Computed values

At the r2SCAN-L level, Pb substituting for Ta in TaMoN [P4/nmm] (1 in 8) (remark: doubtful: it includes the strain energy of another functional's geometry) shows an energy of substitution of 5.74 eV. At the HSE06 level, a (101)-oriented CuAg$_{3}$ surface [#129] (t$_{film}$ = 8.4 Å) shows a calculated bandgap of 0.00 eV. According to HSE06, a (11$\bar{2}$0)-oriented CrCsTe$_{2}$ surface [#166] (t$_{film}$ = 4.1 Å) has a net magnetization of 0.75 μ_B/atom. According to PET-OMat-S+D3(BJ) (machine-learned potential), an Y atom occupying a Sc lattice site (11-fold site) in WSc$_{6}$Sb$_{2}$ [#157] (sublattice concentration 1/18) has an energy of substitution of -0.18 eV. According to r2SCAN, Si substituting for C (next to 1 Hf, 2 Nb and 3 Ta) in HfTa2Nb2C5 [C2/m] (1 in 15) has a lattice constant a of 10.17 Å, a lattice constant b of 4.551 Å, a c-axis lattice parameter of 7.199 Å, an average of the 6 shortest interatomic distances from the doping site of 2.436 Å and a volume change per atom of 3.347 %. At the PBEsol level, ZnCdSn2Sb4 [I-4] shows a G$_{H}$ of 20.83 GPa, a modulus of elasticity (Hill average) of 54.16 GPa, a max. Γ phonon freq. (computed cell) of 189.6 1/cm, a formation energy referenced to the I$\bar{4}$2d phases of ZnSnSb$_{2}$ and CdSnSb$_{2}$ of 3.449 meV/atom, a Poisson's ratio (Voigt–Reuss–Hill average) of 0.300 and a longitudinal acoustic velocity (polycrystalline average) of 3.564 km s⁻¹. According to HSE06, AuAgK$_{2}$S$_{2}$ [#38] has a calculated bandgap of 1.66 eV. At the MS0 level, Zn$_{8}$Zr$_{3}$Hf [#156] shows an average DOS within approximately ±0.4 eV of the Fermi level of 0.941 states/eV per atom. At the PBEsol level, a (110)-oriented Nb$_{2}$CN surface [#36] (t$_{film}$ = 12.4 Å) shows an average DOS within approximately ±0.2 eV of the Fermi level of 0.525 states/eV per atom. At the LDA level, a Zn atom occupying a Ni lattice site in Cu$_{8}$Ni$_{4}$Sr [#12] (sublattice concentration 1/8) shows an average DOS within approximately ±0.4 eV of the Fermi level of 0.557 states/eV per atom. At the PET-MAD-S 1.6 (machine-learned potential) level, Fr3OI [P63/mmc] shows a G$_{H}$ of 2.92 GPa, a modulus of elasticity (Hill average) of 7.88 GPa, an elastic stiffness c11 of 14.29 GPa, an elastic stiffness c12 of 6.76 GPa, an elastic stiffness c13 of 1.04 GPa and an elastic stiffness c33 of 32.98 GPa. At the r2SCAN level, a neutral Mg-on-Sr antisite in TaMgSrBaO$_{6}$ [#216] (40-site supercell) shows an average DOS within approximately ±0.4 eV of the Fermi level of 0.692 states/eV per atom. At the SevenNet-l3i5 (machine-learned potential) level, a (11$\bar{2}$0)-oriented GaNiPtSc surface [#186] (t$_{film}$ = 10.4 Å) shows a surface formation energy of 1.26 J m-2. At the r2SCAN level, a (010)-oriented Fe$_{3}$Cr$_{5}$ surface [#65] (t$_{film}$ = 7.9 Å) (remark: doubtful: the cells may be in different spin or electronic states, so their differences needn't come from the stated change) shows a net magnetization of 0.99 μ_B/atom. At the r2SCAN level, a (010)-oriented TlLi$_{2}$Cl$_{3}$ surface [#71] (t$_{film}$ = 7.7 Å) shows an ionization energy of 6.52 eV. At the LDA level, Y3CuAl3Ge2 [P-62m] (remark: doubtful: it includes the strain energy of another functional's geometry) shows a formation energy of -0.74 eV/atom.